DFT results

free-standing (001) slab of monoclinic (P21/c) HfO₂ with 6 cation layers, 1 × (O → NH) per face per cell, cell area 26 Å²
functional: one-shot HSE06 on r2SCAN+rVV10 orbitals and geometries
remark: not checked against measurements
surface energy γ (mean of both faces, relative to the crystal and free NH3 and H2O at 0 K): 2.23 J/m^2
formation energy relative to bulk monoclinic P21/c and gas-phase NH₃ and H₂O at 0 K: 611.2 meV per cation
ΔE_rxn of the bare slab with NH₃, evolving H₂O, per O exchanged for NH (negative if exothermic): 1.007 eV

vacuum-separated ZrO₂ (100) slab containing 8 cation planes and constructed from the cubic structure (space group Fm-3m), unpassivated, symmetry enforced
functional: r2SCAN+rVV10
remark: not checked against measurements; keeps its phase only while its symmetry is held
surface energy γ (mean of both faces): 2.69 J/m^2
energy difference E − E_m (m: bulk monoclinic P21/c phase): 679.1 meV per cation
energy relative to the most stable structure found for this film: 286 meV per cation
magnitude of the vacuum potential step across the slab: 0.00 eV

a free-standing (100) film of 6 cation layers cut from antipolar orthorhombic (Pbca) Hf0.5Zr0.5O2, indexed on a 10.0 × 5.2 × 5.1 Å cell, Hf and Zr in alternate planes, 1×2 cell, bare
functional: PBEsol on r2SCAN+rVV10 geometries
remark: not checked against measurements
surface energy γ (mean of both faces): 1.83 J/m^2
energy difference E − E_m (m: bulk monoclinic P21/c phase): 545.6 meV per cation
E(parent bulk) − E(monoclinic P21/c bulk): 40.9 meV per cation
magnitude of the vacuum potential step across the slab: 0.00 eV

ruthenium aluminide (No. 221), (501) slab, unreconstructed, vicinal to Al-ended (100), second lowest-energy edge termination in PBEsol at midway chemical potentials, whose least coordinated atom is Al with 8 neighbours, with 0.5 fewer Al atoms per period than the crystal and its terraces would have
functional: r2SCAN+rVV10 on rescaled PBEsol geometries
remark: not checked against measurements
surface energy γ (chemical potentials midway between the pure elements' limits): 1.92 J/m^2

freestanding rutile-type SnO₂ (P42/mnm) nanosheet with (001) faces and a thickness of 5 cation layers, bare surfaces
functional: r2SCAN on r2SCAN+rVV10 geometries
remark: not checked against measurements
surface energy γ (mean of both faces): 2.21 J/m^2
total energy referenced to the bulk rutile structure (space group P42/mnm): 1244.1 meV per cation
magnitude of the vacuum potential step across the slab: 0.00 eV

AlPd (No. 198), (201) slab, outer planes as cut: Pd/Al/Al/Al at depths of 0.0/0.2/0.5/0.9 Å
functional: r2SCAN+rVV10//rev-vdW-DF2
remark: not checked against measurements
surface energy γ (at mid-range chemical potentials): 2.12 J/m^2

freestanding rutile-type TiO₂ (P42/mnm) nanosheet with (101) faces and a thickness of 5 cation layers, bare surfaces
functional: LDA on r2SCAN+rVV10 geometries
remark: not checked against measurements
surface energy γ (mean of both faces): 1.41 J/m^2
magnitude of the vacuum potential step across the slab: 0.01 eV